Calculated properties

According to HSE12s, wurtzite BeS (at 16 GPa) has a calculated smallest direct gap of 6.305 eV.